DFT results

Hole carriers in I-Cu2WSe4 was studied in r2SCAN + spin-orbit coupling (remark: The undoped crystal's own electrons and holes change the coefficient by 10 μV/K or more up to 10¹⁸ per cm³ at 900 K, and the second set's often at heavier doping and lower temperature too. Those values hang on the gap, and on giving electrons and holes the same relaxation time. r2SCAN usually makes a gap too narrow. HSE06 gives these bands a gap of 1.89 eV), where its Seebeck coefficient at 600 K (doping 1e+18 per cm³) equals 691 μV/K, its Seebeck coefficient at 600 K (doping 1e+19 per cm³) equals 493 μV/K, its Seebeck coefficient at 600 K (doping 1e+20 per cm³) equals 299 μV/K and its Seebeck coefficient at 600 K (doping 1e+21 per cm³) equals 123 μV/K. Conduction electrons in Li2 Se3 Sn1 in Cc, monoclinic was studied in r2SCAN + spin-orbit coupling, where its Seebeck coefficient at 600 K (doping 1e+18 per cm³) equals -494 μV/K, its Seebeck coefficient at 600 K (doping 1e+19 per cm³) equals -303 μV/K, its Seebeck coefficient at 600 K (doping 1e+20 per cm³) equals -156 μV/K and its Seebeck coefficient at 600 K (doping 1e+21 per cm³) equals -78 μV/K. Within HSE06 + spin-orbit coupling, hole carriers in As1 Ca2 I1 in R-3m, rhombohedral is found to have a Seebeck coefficient at 600 K (doping 1e+18 per cm³) of 627 μV/K, a Seebeck coefficient at 600 K (doping 1e+19 per cm³) of 431 μV/K, a Seebeck coefficient at 600 K (doping 1e+20 per cm³) of 254 μV/K and a Seebeck coefficient at 600 K (doping 1e+21 per cm³) of 142 μV/K. Within HSE06 + spin-orbit coupling, holes in Ca3MgO4 in Cmmm is found to have a Seebeck coefficient at 600 K (doping 1e+18 per cm³) of 741 μV/K, a Seebeck coefficient at 600 K (doping 1e+19 per cm³) of 543 μV/K, a Seebeck coefficient at 600 K (doping 1e+20 per cm³) of 348 μV/K and a Seebeck coefficient at 600 K (doping 1e+21 per cm³) of 170 μV/K. Conduction electrons in O12 Te1 Tl6 in R-3, rhombohedral was studied in r2SCAN + spin-orbit coupling (remark: The undoped crystal's own electrons and holes change the coefficient by 10 μV/K or more up to 10¹⁸ per cm³ at 300 K, up to 10¹⁹ at 600 K and up to 10¹⁹ at 900 K, and the second set's often at heavier doping and lower temperature too. Those values hang on the gap, and on giving electrons and holes the same relaxation time. r2SCAN usually makes a gap too narrow. HSE06 gives these bands a gap of 0.81 eV), where its Seebeck coefficient at 600 K (doping 1e+18 per cm³) equals -99 μV/K, its Seebeck coefficient at 600 K (doping 1e+19 per cm³) equals -95 μV/K and its Seebeck coefficient at 600 K (doping 1e+20 per cm³) equals -48 μV/K. Conduction electrons in Ba7 F8 In2 Se6 in C2/m, monoclinic was studied in r2SCAN + spin-orbit coupling, where its Seebeck coefficient at 600 K (doping 1e+18 per cm³) equals -522 μV/K, its Seebeck coefficient at 600 K (doping 1e+19 per cm³) equals -325 μV/K and its Seebeck coefficient at 600 K (doping 1e+20 per cm³) equals -140 μV/K. Within HSE06 + spin-orbit coupling, conduction electrons in P1 Ru1 Se1 in P21/c, monoclinic is found to have a Seebeck coefficient at 600 K (doping 1e+18 per cm³) of -650 μV/K, a Seebeck coefficient at 600 K (doping 1e+19 per cm³) of -457 μV/K, a Seebeck coefficient at 600 K (doping 1e+20 per cm³) of -264 μV/K and a Seebeck coefficient at 600 K (doping 1e+21 per cm³) of -107 μV/K. Within HSE06 + spin-orbit coupling, electrons in YPO4·2H2O in C2/c is found to have a Seebeck coefficient at 600 K (doping 1e+18 per cm³) of -504 μV/K, a Seebeck coefficient at 600 K (doping 1e+19 per cm³) of -308 μV/K, a Seebeck coefficient at 600 K (doping 1e+20 per cm³) of -131 μV/K and a Seebeck coefficient at 600 K (doping 1e+21 per cm³) of -40 μV/K. Within HSE06 + spin-orbit coupling, conduction electrons in Ag2 In2 S1 Te3 in C2, monoclinic is found to have a Seebeck coefficient at 600 K (doping 1e+18 per cm³) of -302 μV/K, a Seebeck coefficient at 600 K (doping 1e+19 per cm³) of -133 μV/K and a Seebeck coefficient at 600 K (doping 1e+20 per cm³) of -44 μV/K. Within r2SCAN + spin-orbit coupling, conduction electrons in Ni2In-type CaH2 in P63/mmc, hexagonal (remark: The undoped crystal's own electrons and holes change the coefficient by 10 μV/K or more up to 10¹⁸ per cm³ at 900 K, and the second set's often at heavier doping and lower temperature too. Those values hang on the gap, and on giving electrons and holes the same relaxation time. r2SCAN usually makes a gap too narrow. HSE06 gives these bands a gap of 1.50 eV) is found to have a Seebeck coefficient at 600 K (doping 1e+18 per cm³) of -622 μV/K, a Seebeck coefficient at 600 K (doping 1e+19 per cm³) of -424 μV/K, a Seebeck coefficient at 600 K (doping 1e+20 per cm³) of -232 μV/K and a Seebeck coefficient at 600 K (doping 1e+21 per cm³) of -80 μV/K. Hole carriers in Cd1 Li2 Sn1 in F-43m, cubic was studied in HSE06 + spin-orbit coupling, where its Seebeck coefficient at 600 K (doping 1e+18 per cm³) equals 32 μV/K, its Seebeck coefficient at 600 K (doping 1e+19 per cm³) equals 34 μV/K, its Seebeck coefficient at 600 K (doping 1e+20 per cm³) equals 56 μV/K and its Seebeck coefficient at 600 K (doping 1e+21 per cm³) equals 36 μV/K. Holes in BaSc2S4 in Pnma was studied in HSE06 + spin-orbit coupling, where its Seebeck coefficient at 600 K (doping 1e+18 per cm³) equals 602 μV/K, its Seebeck coefficient at 600 K (doping 1e+19 per cm³) equals 406 μV/K, its Seebeck coefficient at 600 K (doping 1e+20 per cm³) equals 222 μV/K and its Seebeck coefficient at 600 K (doping 1e+21 per cm³) equals 90 μV/K. Hole carriers in Al2 As1 Bi1 in I-42d, tetragonal was studied in r2SCAN + spin-orbit coupling (remark: The undoped crystal's own electrons and holes change the coefficient by 10 μV/K or more up to 10¹⁸ per cm³ at 900 K, and the second set's often at heavier doping and lower temperature too. Those values hang on the gap, and on giving electrons and holes the same relaxation time. r2SCAN usually makes a gap too narrow. HSE06 gives these bands a gap of 1.08 eV), where its Seebeck coefficient at 600 K (doping 1e+18 per cm³) equals 543 μV/K, its Seebeck coefficient at 600 K (doping 1e+19 per cm³) equals 350 μV/K, its Seebeck coefficient at 600 K (doping 1e+20 per cm³) equals 178 μV/K and its Seebeck coefficient at 600 K (doping 1e+21 per cm³) equals 65 μV/K. Within HSE06 + spin-orbit coupling, hole carriers in YAlO3 perovskite is found to have a Seebeck coefficient at 600 K (doping 1e+18 per cm³) of 781 μV/K, a Seebeck coefficient at 600 K (doping 1e+19 per cm³) of 583 μV/K, a Seebeck coefficient at 600 K (doping 1e+20 per cm³) of 388 μV/K and a Seebeck coefficient at 600 K (doping 1e+21 per cm³) of 207 μV/K. Conduction electrons in As1 Ba2 Ga1 Sn1 in P21/m, monoclinic was studied in HSE06 + spin-orbit coupling, where its Seebeck coefficient at 600 K (doping 1e+18 per cm³) equals 48 μV/K, its Seebeck coefficient at 600 K (doping 1e+19 per cm³) equals -147 μV/K, its Seebeck coefficient at 600 K (doping 1e+20 per cm³) equals -229 μV/K and its Seebeck coefficient at 600 K (doping 1e+21 per cm³) equals -69 μV/K. Within r2SCAN + spin-orbit coupling, hole carriers in walstromite (BaCa2Si3O9) is found to have a Seebeck coefficient at 600 K (doping 1e+18 per cm³) of 740 μV/K, a Seebeck coefficient at 600 K (doping 1e+19 per cm³) of 542 μV/K, a Seebeck coefficient at 600 K (doping 1e+20 per cm³) of 342 μV/K and a Seebeck coefficient at 600 K (doping 1e+21 per cm³) of 128 μV/K. Within HSE06 + spin-orbit coupling, conduction electrons in antiferroelectric NaCN in Pmmn, orthorhombic is found to have a Seebeck coefficient at 600 K (doping 1e+18 per cm³) of -797 μV/K, a Seebeck coefficient at 600 K (doping 1e+19 per cm³) of -599 μV/K, a Seebeck coefficient at 600 K (doping 1e+20 per cm³) of -401 μV/K and a Seebeck coefficient at 600 K (doping 1e+21 per cm³) of -203 μV/K. Hole carriers in Ba2 O6 Pb1 U1 in Fm-3m, cubic was studied in HSE06 + spin-orbit coupling, where its Seebeck coefficient at 600 K (doping 1e+18 per cm³) equals 785 μV/K, its Seebeck coefficient at 600 K (doping 1e+19 per cm³) equals 587 μV/K, its Seebeck coefficient at 600 K (doping 1e+20 per cm³) equals 389 μV/K and its Seebeck coefficient at 600 K (doping 1e+21 per cm³) equals 194 μV/K. Within HSE06 + spin-orbit coupling, hole carriers in S2 Zr1 in R-3m, rhombohedral is found to have a Seebeck coefficient at 600 K (doping 1e+18 per cm³) of 673 μV/K, a Seebeck coefficient at 600 K (doping 1e+19 per cm³) of 475 μV/K, a Seebeck coefficient at 600 K (doping 1e+20 per cm³) of 278 μV/K and a Seebeck coefficient at 600 K (doping 1e+21 per cm³) of 105 μV/K. Within r2SCAN + spin-orbit coupling, holes in Rb2TiF6 in P63mc (remark: The holes are so heavy that they may hop rather than move in bands, which the calculation assumes) is found to have a Seebeck coefficient at 600 K (doping 1e+18 per cm³) of 914 μV/K, a Seebeck coefficient at 600 K (doping 1e+19 per cm³) of 716 μV/K, a Seebeck coefficient at 600 K (doping 1e+20 per cm³) of 517 μV/K and a Seebeck coefficient at 600 K (doping 1e+21 per cm³) of 318 μV/K. Within HSE06 + spin-orbit coupling, hole carriers in Ruddlesden-Popper Ba3Zr2S7 in I4/mmm, tetragonal is found to have a Seebeck coefficient at 600 K (doping 1e+18 per cm³) of 692 μV/K, a Seebeck coefficient at 600 K (doping 1e+19 per cm³) of 494 μV/K, a Seebeck coefficient at 600 K (doping 1e+20 per cm³) of 303 μV/K and a Seebeck coefficient at 600 K (doping 1e+21 per cm³) of 152 μV/K. Within HSE06 + spin-orbit coupling, hole carriers in sulvanite Cu3NbSe4 is found to have a Seebeck coefficient at 600 K (doping 1e+18 per cm³) of 642 μV/K, a Seebeck coefficient at 600 K (doping 1e+19 per cm³) of 445 μV/K, a Seebeck coefficient at 600 K (doping 1e+20 per cm³) of 256 μV/K and a Seebeck coefficient at 600 K (doping 1e+21 per cm³) of 106 μV/K. Within HSE06 + spin-orbit coupling, holes in rock-salt SnTe in Fm-3m is found to have a Seebeck coefficient at 600 K (doping 1e+18 per cm³) of 94 μV/K, a Seebeck coefficient at 600 K (doping 1e+19 per cm³) of 158 μV/K and a Seebeck coefficient at 600 K (doping 1e+20 per cm³) of 133 μV/K. Within r2SCAN + spin-orbit coupling, conduction electrons in C in R-3m, rhombohedral (remark: The undoped crystal's own electrons and holes change the coefficient by 10 μV/K or more up to 10²⁰ per cm³ at 300 K, up to 10²⁰ at 600 K and up to 10²⁰ at 900 K, and the second set's often at heavier doping and lower temperature too. Those values hang on the overlap, and on giving electrons and holes the same relaxation time. r2SCAN can close a real gap. HSE06 gives these bands no gap) is found to have a Seebeck coefficient at 600 K (doping 1e+18 per cm³) of -5 μV/K, a Seebeck coefficient at 600 K (doping 1e+19 per cm³) of -11 μV/K and a Seebeck coefficient at 600 K (doping 1e+20 per cm³) of -51 μV/K.